DFT results

* FeRu3Al8 (Immm): r²SCAN mean bond length at the Fe site for 14-fold coordination 2.746 angstrom